DFT results

According to r2SCAN meta-GGA, AgIrS2 [P21/m] has a √⟨u_a²⟩ of S at 298 K of 0.074 Å, a root-mean-square displacement of sulfur atoms along b at 298 K of 0.072 Å and a root-mean-square displacement of sulfur along the c axis at 298 K of 0.069 Å.
According to r2SCAN meta-GGA, ZnPd2PtO6 [Cmmm] has a √⟨u_a²⟩ of Zn at 298 K of 0.119 Å, a root-mean-square displacement of zinc atoms along b at 298 K of 0.085 Å, a root-mean-square displacement of zinc along the c axis at 298 K of 0.078 Å, a √⟨u_a²⟩ of Pd at 298 K of 0.051 Å, a root-mean-square displacement of palladium atoms along b at 298 K of 0.054 Å and a root-mean-square displacement of palladium along the c axis at 298 K of 0.056 Å.
According to r²SCAN+U, SrNi$_{3}$(CO$_{3}$)$_{4}$ [No. 155] has a root-mean-square displacement of oxygen along the c axis at 298 K of 0.115 Å and an rms displacement of O perpendicular to c at 298 K of 0.093 Å.
At the r2SCAN meta-GGA level, RuSiP3O11 [R-3c] shows a root-mean-square displacement of ruthenium along the c axis at 298 K of 0.064 Å, an rms displacement of Ru perpendicular to c at 298 K of 0.066 Å, a root-mean-square displacement of silicon along the c axis at 298 K of 0.071 Å, an rms displacement of Si perpendicular to c at 298 K of 0.074 Å, a root-mean-square displacement of phosphorus along the c axis at 298 K of 0.073 Å and an rms displacement of P perpendicular to c at 298 K of 0.073 Å.
According to r²SCAN+rVV10, SrInAlTe$_{4}$ [No. 125] has a root-mean-square displacement of strontium along the c axis at 298 K of 0.155 Å, an rms displacement of Sr perpendicular to c at 298 K of 0.124 Å, a root-mean-square displacement of indium along the c axis at 298 K of 0.094 Å, an rms displacement of In perpendicular to c at 298 K of 0.135 Å, a root-mean-square displacement of aluminum along the c axis at 298 K of 0.106 Å and an rms displacement of Al perpendicular to c at 298 K of 0.123 Å.
According to r2SCAN meta-GGA, La$_{3}$AgSiS$_{7}$ [No. 173] has a root-mean-square displacement of sulfur along the c axis at 298 K of 0.092 Å and an rms displacement of S perpendicular to c at 298 K of 0.093 Å.
At the r2SCAN meta-GGA level, RbPd$_{2}$F$_{5}$ [No. 74] shows a √⟨u_a²⟩ of Rb at 298 K of 0.157 Å, a root-mean-square displacement of rubidium atoms along b at 298 K of 0.130 Å, a root-mean-square displacement of rubidium along the c axis at 298 K of 0.203 Å, a √⟨u_a²⟩ of Pd at 298 K of 0.113 Å, a root-mean-square displacement of palladium atoms along b at 298 K of 0.099 Å and a root-mean-square displacement of palladium along the c axis at 298 K of 0.110 Å.
According to r2SCAN meta-GGA, CaAlH5 [P21/c] has a √⟨u_a²⟩ of Ca at 298 K of 0.101 Å, a root-mean-square displacement of calcium atoms along b at 298 K of 0.108 Å, a root-mean-square displacement of calcium along the c axis at 298 K of 0.092 Å, a √⟨u_a²⟩ of Al at 298 K of 0.086 Å, a root-mean-square displacement of aluminum atoms along b at 298 K of 0.102 Å and a root-mean-square displacement of aluminum along the c axis at 298 K of 0.082 Å.
According to r²SCAN+rVV10, Rh2Te2IBr [Cm] has a √⟨u_a²⟩ of Rh at 298 K of 0.100 Å, a root-mean-square displacement of rhodium atoms along b at 298 K of 0.082 Å, a root-mean-square displacement of rhodium along the c axis at 298 K of 0.081 Å, a √⟨u_a²⟩ of Te at 298 K of 0.098 Å, a root-mean-square displacement of tellurium atoms along b at 298 K of 0.088 Å and a root-mean-square displacement of tellurium along the c axis at 298 K of 0.092 Å.
According to r²SCAN+rVV10, Rb$_{2}$PtSe$_{2}$ [No. 71] has a √⟨u_a²⟩ of Rb at 298 K of 0.136 Å, a root-mean-square displacement of rubidium atoms along b at 298 K of 0.145 Å, a root-mean-square displacement of rubidium along the c axis at 298 K of 0.135 Å, a √⟨u_a²⟩ of Pt at 298 K of 0.077 Å, a root-mean-square displacement of platinum atoms along b at 298 K of 0.092 Å and a root-mean-square displacement of platinum along the c axis at 298 K of 0.114 Å.
At the r2SCAN meta-GGA level, KC3O5N4H [P-1] shows a √⟨u_a²⟩ of O at 298 K of 0.195 Å, a root-mean-square displacement of oxygen atoms along b at 298 K of 0.176 Å, a root-mean-square displacement of oxygen along the c axis at 298 K of 0.213 Å, a √⟨u_a²⟩ of N at 298 K of 0.186 Å, a root-mean-square displacement of nitrogen atoms along b at 298 K of 0.162 Å and a root-mean-square displacement of nitrogen along the c axis at 298 K of 0.161 Å.
According to r2SCAN meta-GGA, Ca2BiAlO6 [P21/c] has a √⟨u_a²⟩ of Ca at 298 K of 0.080 Å, a root-mean-square displacement of calcium atoms along b at 298 K of 0.078 Å, a root-mean-square displacement of calcium along the c axis at 298 K of 0.082 Å, a √⟨u_a²⟩ of Bi at 298 K of 0.055 Å, a root-mean-square displacement of bismuth atoms along b at 298 K of 0.053 Å and a root-mean-square displacement of bismuth along the c axis at 298 K of 0.054 Å.
According to r2SCAN meta-GGA, Y5Pt2O12 [C2/m] has a √⟨u_a²⟩ of Y at 298 K of 0.063 Å, a root-mean-square displacement of yttrium atoms along b at 298 K of 0.065 Å, a root-mean-square displacement of yttrium along the c axis at 298 K of 0.064 Å, a √⟨u_a²⟩ of Pt at 298 K of 0.054 Å, a root-mean-square displacement of platinum atoms along b at 298 K of 0.049 Å and a root-mean-square displacement of platinum along the c axis at 298 K of 0.056 Å.
According to r2SCAN meta-GGA, FeSeS [No. 31] has a √⟨u_a²⟩ of Fe at 298 K of 0.055 Å, a root-mean-square displacement of iron atoms along b at 298 K of 0.052 Å, a root-mean-square displacement of iron along the c axis at 298 K of 0.053 Å, a √⟨u_a²⟩ of Se at 298 K of 0.057 Å, a root-mean-square displacement of selenium atoms along b at 298 K of 0.055 Å and a root-mean-square displacement of selenium along the c axis at 298 K of 0.057 Å.
According to r2SCAN meta-GGA, Gd$_{4}$GeO$_{8}$ [No. 62] has a √⟨u_a²⟩ of Gd at 298 K of 0.079 Å, a root-mean-square displacement of gadolinium atoms along b at 298 K of 0.065 Å, a root-mean-square displacement of gadolinium along the c axis at 298 K of 0.068 Å, a √⟨u_a²⟩ of Ge at 298 K of 0.077 Å, a root-mean-square displacement of germanium atoms along b at 298 K of 0.066 Å and a root-mean-square displacement of germanium along the c axis at 298 K of 0.063 Å.
According to r2SCAN meta-GGA, CaMg$_{2}$ [No. 194] has a root-mean-square displacement of calcium along the c axis at 298 K of 0.119 Å, an rms displacement of Ca perpendicular to c at 298 K of 0.120 Å, a root-mean-square displacement of magnesium along the c axis at 298 K of 0.120 Å and an rms displacement of Mg perpendicular to c at 298 K of 0.122 Å.
According to r²SCAN+U, CaV(BO3)2 [P-1] has a √⟨u_a²⟩ of B at 298 K of 0.068 Å, a root-mean-square displacement of boron atoms along b at 298 K of 0.070 Å, a root-mean-square displacement of boron along the c axis at 298 K of 0.081 Å, a √⟨u_a²⟩ of O at 298 K of 0.076 Å, a root-mean-square displacement of oxygen atoms along b at 298 K of 0.077 Å and a root-mean-square displacement of oxygen along the c axis at 298 K of 0.095 Å.
At the r²SCAN+rVV10 level, Ba$_{3}$NbAs$_{3}$O [No. 62] shows a √⟨u_a²⟩ of As at 298 K of 0.115 Å, a root-mean-square displacement of arsenic atoms along b at 298 K of 0.115 Å, a root-mean-square displacement of arsenic along the c axis at 298 K of 0.114 Å, a √⟨u_a²⟩ of O at 298 K of 0.094 Å, a root-mean-square displacement of oxygen atoms along b at 298 K of 0.110 Å and a root-mean-square displacement of oxygen along the c axis at 298 K of 0.112 Å.
At the r2SCAN meta-GGA level, orthorhombic SrSnO$_{3}$ [No. 62] shows a √⟨u_a²⟩ of O at 298 K of 0.090 Å, a root-mean-square displacement of oxygen atoms along b at 298 K of 0.087 Å and a root-mean-square displacement of oxygen along the c axis at 298 K of 0.084 Å.
According to r2SCAN meta-GGA, Ba$_{2}$Cu$_{7}$(AsO$_{4}$)$_{6}$ [No. 2] has a √⟨u_a²⟩ of Ba at 298 K of 0.092 Å, a root-mean-square displacement of barium atoms along b at 298 K of 0.104 Å, a root-mean-square displacement of barium along the c axis at 298 K of 0.079 Å, a √⟨u_a²⟩ of Cu at 298 K of 0.090 Å, a root-mean-square displacement of copper atoms along b at 298 K of 0.107 Å and a root-mean-square displacement of copper along the c axis at 298 K of 0.086 Å.
At the r2SCAN meta-GGA level, SrYCuS3 [P21/m] shows a √⟨u_a²⟩ of Cu at 298 K of 0.125 Å, a root-mean-square displacement of copper atoms along b at 298 K of 0.121 Å, a root-mean-square displacement of copper along the c axis at 298 K of 0.105 Å, a √⟨u_a²⟩ of S at 298 K of 0.092 Å, a root-mean-square displacement of sulfur atoms along b at 298 K of 0.086 Å and a root-mean-square displacement of sulfur along the c axis at 298 K of 0.088 Å.
According to r²SCAN+U, La$_{2}$NiSnO$_{6}$ [No. 14] has a √⟨u_a²⟩ of La at 298 K of 0.072 Å, a root-mean-square displacement of lanthanum atoms along b at 298 K of 0.074 Å, a root-mean-square displacement of lanthanum along the c axis at 298 K of 0.072 Å, a √⟨u_a²⟩ of Ni at 298 K of 0.066 Å, a root-mean-square displacement of nickel atoms along b at 298 K of 0.067 Å and a root-mean-square displacement of nickel along the c axis at 298 K of 0.065 Å.
According to r²SCAN+U, BaMn$_{2}$O$_{4}$ [No. 11] has a √⟨u_a²⟩ of O at 298 K of 0.073 Å, a root-mean-square displacement of oxygen atoms along b at 298 K of 0.102 Å and a root-mean-square displacement of oxygen along the c axis at 298 K of 0.077 Å.
According to r²SCAN+rVV10, In$_{2}$SiS$_{3}$ [No. 2] has a √⟨u_a²⟩ of S at 298 K of 0.146 Å, a root-mean-square displacement of sulfur atoms along b at 298 K of 0.153 Å and a root-mean-square displacement of sulfur along the c axis at 298 K of 0.138 Å.
At the r²SCAN+U level, CrTiSbO$_{6}$ [No. 102] shows a root-mean-square displacement of chromium along the c axis at 298 K of 0.049 Å, an rms displacement of Cr perpendicular to c at 298 K of 0.055 Å, a root-mean-square displacement of titanium along the c axis at 298 K of 0.053 Å, an rms displacement of Ti perpendicular to c at 298 K of 0.062 Å, a root-mean-square displacement of antimony along the c axis at 298 K of 0.046 Å and an rms displacement of Sb perpendicular to c at 298 K of 0.052 Å.
According to r2SCAN meta-GGA, CaSnIrO$_{6}$ [No. 163] has a root-mean-square displacement of oxygen along the c axis at 298 K of 0.092 Å and an rms displacement of O perpendicular to c at 298 K of 0.084 Å.
At the r²SCAN+rVV10 level, CrPTeS3 [C2/m] shows a √⟨u_a²⟩ of Te at 298 K of 0.088 Å, a root-mean-square displacement of tellurium atoms along b at 298 K of 0.098 Å, a root-mean-square displacement of tellurium along the c axis at 298 K of 0.122 Å, a √⟨u_a²⟩ of S at 298 K of 0.117 Å, a root-mean-square displacement of sulfur atoms along b at 298 K of 0.122 Å and a root-mean-square displacement of sulfur along the c axis at 298 K of 0.133 Å.
At the r²SCAN+U level, BiNi$_{2}$InO$_{6}$ [No. 146] shows a root-mean-square displacement of oxygen along the c axis at 298 K of 0.078 Å and an rms displacement of O perpendicular to c at 298 K of 0.072 Å.
According to r2SCAN meta-GGA, Ba$_{7}$Pd(BO$_{3}$)$_{6}$ [No. 148] has a root-mean-square displacement of barium along the c axis at 298 K of 0.097 Å, an rms displacement of Ba perpendicular to c at 298 K of 0.100 Å, a root-mean-square displacement of palladium along the c axis at 298 K of 0.063 Å, an rms displacement of Pd perpendicular to c at 298 K of 0.073 Å, a root-mean-square displacement of boron along the c axis at 298 K of 0.085 Å and an rms displacement of B perpendicular to c at 298 K of 0.091 Å.
According to r²SCAN+U, Ni$_{2}$PdF$_{6}$ [No. 136] has a root-mean-square displacement of nickel along the c axis at 298 K of 0.073 Å, an rms displacement of Ni perpendicular to c at 298 K of 0.079 Å, a root-mean-square displacement of palladium along the c axis at 298 K of 0.073 Å, an rms displacement of Pd perpendicular to c at 298 K of 0.078 Å, a root-mean-square displacement of fluorine along the c axis at 298 K of 0.090 Å and an rms displacement of F perpendicular to c at 298 K of 0.112 Å.
According to r²SCAN+U, Ba2MnNbO6 [I4/mmm] has a root-mean-square displacement of barium along the c axis at 298 K of 0.079 Å, an rms displacement of Ba perpendicular to c at 298 K of 0.072 Å, a root-mean-square displacement of manganese along the c axis at 298 K of 0.084 Å, an rms displacement of Mn perpendicular to c at 298 K of 0.053 Å, a root-mean-square displacement of niobium along the c axis at 298 K of 0.056 Å and an rms displacement of Nb perpendicular to c at 298 K of 0.056 Å.
According to r²SCAN+rVV10, AgCdGaTe3 [Cm] has a √⟨u_a²⟩ of Ga at 298 K of 0.127 Å, a root-mean-square displacement of gallium atoms along b at 298 K of 0.135 Å, a root-mean-square displacement of gallium along the c axis at 298 K of 0.130 Å, a √⟨u_a²⟩ of Te at 298 K of 0.132 Å, a root-mean-square displacement of tellurium atoms along b at 298 K of 0.143 Å and a root-mean-square displacement of tellurium along the c axis at 298 K of 0.130 Å.